| Compound | Space group | Method | Remark | Conduction-band effective mass [m_e] |
|---|---|---|---|---|
| Na2HfCl2Br4 | C2/m | MVS | doubtful | 1.86 |
| LaNaTe2 | #164 | r²SCAN | - | 0.82 |
| GaAlPSb | P2221 | TASK | - | 0.26 |
| H2AlCl5 | #1 | r2SCAN+D3(BJ) | - | 0.50 |